Computed values

r2SCAN+U run on NiFeSi2O6 (C2/c) finished: nearest neighbours (Si–O) = 1.60 Å, nearest neighbours (Fe–O) = 2.00 Å, nearest neighbours (Ni–O) = 2.03 Å
r2SCAN+rVV10 run on InK2As2 (C2/m, #12) finished: states at the Fermi level per eV per atom of its element (In 5s) = 0.032, states at the Fermi level per eV per atom of its element (In 5p) = 0.063, states at the Fermi level per eV per atom of its element (As 4s) = 0.014, states at the Fermi level per eV per atom of its element (As 4p) = 0.33
r2SCAN+rVV10 run on SmPrCs2Se4 (P2/m, #10) finished: electron density of states mass = 1.1 m_e, effective density of conduction states at 300 K = 2.8e+19 per cm³, distance to the next conduction band = 0.01 eV, hole mass = 0.77 m_e, hole density of states mass = 1.5 m_e, effective density of valence states at 300 K = 4.5e+19 per cm³
r2SCAN run on TaRbSi3O9 (P-6c2, #188) finished: electron density of states mass = 12 m_e, effective density of conduction states at 300 K = 1e+21 per cm³, distance to the next conduction band = 0.01 eV, hole mass = 2.6 m_e, hole density of states mass = 6.4 m_e, effective density of valence states at 300 K = 4.1e+20 per cm³
r2SCAN+rVV10 run on WS2 (P-6m2) finished: distance to the next valence band = 2.02 eV
r2SCAN run on Ta4Cr2Ge3C3 (C2/c) finished: mean Bader charge (Ta) = 1.55 e, mean Bader charge (Cr) = 1.01 e, mean Bader charge (Ge) = -0.85 e, mean Bader charge (C) = -1.88 e
r2SCAN shifted to the HSE06 gap run on ZnBaAs2O7 (P2_1/c, #14) finished: onset of direct absorption at 1 per μm = 5.66 eV, calculated onset above band gap = 0.52 eV, onset of direct absorption at 10 per μm = 6.27 eV, direct absorption at 589 nm = 0.00 per μm, efficiency of an ideal solar cell 0.5 μm thick by direct absorption = 0.0 %
r2SCAN+rVV10 run on Mn3LiSe2S4 (P-3m1, #164) finished: nearest neighbours (Mn–S) = 2.37 Å, nearest neighbours (Mn–Se) = 2.47 Å, nearest neighbours (Li–S) = 2.57 Å
r2SCAN+rVV10 run on MgCaAsBr (R-3m, #166) finished: distance to the next valence band = 0.00 eV
r2SCAN+rVV10 run on K6H2Cl3F (C2/m, #12) finished: calculated least direct gap = 4.75 eV
r2SCAN+U run on AlNiMg30O32 (P4/mmm, #123) finished: electrons per atom (filled shells, Ni 3d) = 8.9, band centre from the valence band top (filled shells, Ni 3d) = -1.88 eV, electrons per atom (filled shells, Al 3p) = 0.7, band centre from the valence band top (filled shells, Al 3p) = -8.01 eV, electrons per atom (filled shells, O 2p) = 5.5, band centre from the valence band top (filled shells, O 2p) = -6.17 eV
r2SCAN run on Al3Zn4AuSr2 (P-4m2, #115) finished: field gradient Vzz (Sr) = 1.19 ×10²¹ V/m², field gradient's asymmetry (Sr) = 0.31, quadrupole coupling size (Sr) = 8.80 MHz, highest NQR line (Sr) = 1.46 MHz
HSE06 run on RbLiPaS3 (Cmcm) finished: calculated least direct gap = 2.36 eV
r2SCAN+rVV10 run on C4H11NO2 (P21/c) finished: mean electron mass = 1.20 m_e
r2SCAN run on ZnPd5Sc2 (Pbam, #55) finished: electrons per atom (filled shells, Sc 3d) = 1.8, band centre from the Fermi level (filled shells, Sc 3d) = -3.52 eV, electrons per atom (filled shells, Pd 4d) = 9.3, band centre from the Fermi level (filled shells, Pd 4d) = -3.92 eV, electrons per atom (filled shells, Zn 3d) = 10, band centre from the Fermi level (filled shells, Zn 3d) = -7.79 eV
r2SCAN+rVV10 run on alpha-BiBr (C2/m) finished: electron mass (along b) = 0.13 m_e, electron mass (at 7° from a) = 0.27 m_e, electron mass (at 7° from the normal to the ab plane) = 1.3 m_e
r2SCAN+rVV10 run on Cs5AsSe4F2 (Amm2) finished: energy of formation = -1.58 eV/atom
r2SCAN run on Fe5Ta4Hf (P4/mmm, #123) finished: colour CIELAB (L*) = 78, colour CIELAB (a*) = 0.00, colour CIELAB (b*) = 0.00, colour CIELAB (C*) = 0.00
r2SCAN run on La6YAg2 (C2/m) finished: elastic constant (C46) = -0.9 GPa
r2SCAN run on Al3RhCo2Hf3 (P-62m, #189) finished: bulk modulus = 153 GPa
r2SCAN+U run on Mn2Si2O7 (C2/m, #12) (remark: elastically unstable) finished: density = 3.78 g/cm³
r2SCAN run on ZnRu2Y2 (C2/c, #15) finished: volume = 20.0 Å³/atom
r2SCAN run on Sc6ZnGa5 (Cmmm) finished: unscreened plasma energy of free electrons = 3.30 eV, least unscreened plasma energy over polarisations = 3.06 eV, lowest plasmon = 14.20 eV, sunlight absorbed by an opaque piece = 43 %, daylight through a 10 nm film = 19 %, width of hyperbolic range = 0.00 eV
r2SCAN+rVV10 run on YCsTeSe (R3m, #160) finished: energy of formation = -1.82 eV/atom